Calculated properties

r2SCAN gives Al₃CuNi₁₂ (No. 123) a V/N of 11 Å³ per atom.
r2SCAN predicts that NbP₂Ti₂ (No. 127) has a V/N of 15 Å³ per atom.
r2SCAN gives Ba4Au3 (R-3m) a V/N of 36 Å³ per atom.
r2SCAN predicts that CaMg₃Rh₂ (No. 191) has a V/N of 20 Å³ per atom.
r2SCAN+rVV10 gives TlCaErBr6 (P-31c) a V/N of 35 Å³ per atom.
r2SCAN+rVV10 predicts that Li₂Rb₂Se₄Ti (No. 132) has a V/N of 28 Å³ per atom.
r2SCAN predicts that Ga₂Mg₁₂Pd₅ (No. 12) has a V/N of 19 Å³ per atom.
r2SCAN+rVV10 predicts that C₁₁H₁₁CuNO₇ (No. 2) has a V/N of 9 Å³ per atom.